Compound, Space group, Functional, Result
C11H15BO3, P-1, r²SCAN+rVV10, average Bader charge of C 0.01 e; average Bader charge of H 0.11 e; average Bader charge of B 2.30 e; average Bader charge of O -1.35 e
Cu₂Ag₂AuZn₂, C2/m, DFT-r2SCAN, average Bader charge of Cu 0.05 e; average Bader charge of Ag -0.13 e; average Bader charge of Au -0.67 e; average Bader charge of Zn 0.41 e
InTeI, P2₁/c, r²SCAN+rVV10, average Bader charge of In 0.91 e; average Bader charge of Te -0.43 e; average Bader charge of I -0.47 e
Fe₅ZnGa₂, I4/mmm, DFT-r2SCAN, average Bader charge of Fe 0.07 e; average Bader charge of Zn -0.07 e; average Bader charge of Ga -0.13 e
Tl₂Hg₂PtBr₈, C2/m, r²SCAN+rVV10, average Bader charge of Tl 0.72 e; average Bader charge of Hg 0.71 e; average Bader charge of Pt 0.33 e; average Bader charge of Br -0.40 e
MgRh₂Zn₂, P4/mbm, DFT-r2SCAN, average Bader charge of Mg 1.60 e; average Bader charge of Rh -0.91 e; average Bader charge of Zn 0.11 e
La2Y3Sn4, P21/c, DFT-r2SCAN, average Bader charge of La 1.41 e; average Bader charge of Y 1.55 e; average Bader charge of Sn -1.86 e
MnPd₂As, Fm3̄m, DFT-r2SCAN, average Bader charge of Mn 0.95 e; average Bader charge of Pd -0.40 e; average Bader charge of As -0.16 e
PaTcIn, C2/m, DFT-r2SCAN, average Bader charge of Pa 1.18 e; average Bader charge of Tc -0.93 e; average Bader charge of In -0.25 e
Ti₆IrPd₅, Immm, DFT-r2SCAN, average Bader charge of Ti 1.31 e; average Bader charge of Ir -1.84 e; average Bader charge of Pd -1.21 e
FeCu₄, R3̄m, DFT-r2SCAN, average Bader charge of Fe 0.17 e; average Bader charge of Cu -0.04 e
Cs2KMoCl6, Fm-3m, r²SCAN+U+rVV10, average Bader charge of Cs 0.89 e; average Bader charge of K 0.84 e; average Bader charge of Mo 1.77 e; average Bader charge of Cl -0.73 e
Zr₂Rh₆C, Fm3̄m, DFT-r2SCAN, average Bader charge of Zr 1.80 e; average Bader charge of Rh -0.49 e; average Bader charge of C -0.64 e
SrMg2Ge, P4/nmm, DFT-r2SCAN, average Bader charge of Sr 1.29 e; average Bader charge of Mg 0.79 e; average Bader charge of Ge -2.86 e
VFeCoNi, Pmmm, DFT-r2SCAN, average Bader charge of V 1.04 e; average Bader charge of Fe -0.02 e; average Bader charge of Co -0.41 e; average Bader charge of Ni -0.61 e
CuCoTiS₄, Imma, DFT-r2SCAN, average Bader charge of Cu 0.61 e; average Bader charge of Co 0.84 e; average Bader charge of Ti 1.86 e; average Bader charge of S -0.83 e
Y₂MgPt₃Ge₄, P4̄m2, DFT-r2SCAN, average Bader charge of Y 1.79 e; average Bader charge of Mg 1.60 e; average Bader charge of Pt -1.46 e; average Bader charge of Ge -0.20 e
Ba₂ScGaO₅, Imma, DFT-r2SCAN, average Bader charge of Ba 1.55 e; average Bader charge of Sc 2.08 e; average Bader charge of Ga 1.87 e; average Bader charge of O -1.41 e
In₂Te₃, C2/m, r²SCAN+rVV10, average Bader charge of In 0.90 e; average Bader charge of Te -0.60 e
Na3Y3HfS8, R-3m, DFT-r2SCAN, average Bader charge of Na 0.87 e; average Bader charge of Y 2.04 e; average Bader charge of Hf 2.29 e; average Bader charge of S -1.38 e
Mg₂RuIn, Immm, DFT-r2SCAN, average Bader charge of Mg 1.48 e; average Bader charge of Ru -2.56 e; average Bader charge of In -0.40 e
La₂GaGe₃, Pmm2, DFT-r2SCAN, average Bader charge of La 1.45 e; average Bader charge of Ga -0.42 e; average Bader charge of Ge -0.82 e
CaLa₂Mg, P4/mmm, DFT-r2SCAN, average Bader charge of La 0.13 e; average Bader charge of Mg -0.94 e
MoCo2Zn2, Cmmm, DFT-r2SCAN, average Bader charge of Mo 0.43 e; average Bader charge of Co -0.27 e; average Bader charge of Zn 0.06 e